First-principles data

Compound	Space group	Case	Method	Remark	Computed E_gap (HOMO-LUMO) [eV]
LaPS	Pnma	Si substituting for P, 12.5% Si	mBEEF	doubtful: the moment doesn't fit the electron count, so bands are partly filled on this k-mesh	0.000